First-principles data

With r2SCAN, we obtain for Mo2TiHfN2 [Imma] an average distance from Ti to its 5 nearest neighbors of 2.197 Å.
Calculations on MoTiZr3C4 [Cm] with r2SCAN yield an average distance from Ti to its 5 nearest neighbors of 2.246 Å and an average distance from Zr to its 5 nearest neighbors of 2.303 Å.
With r2SCAN, we obtain for Sr4HfTi3O11 [Pm] an average distance from Ti to its 5 nearest neighbors of 1.959 Å and an average distance from Hf to its 5 nearest neighbors of 2.060 Å.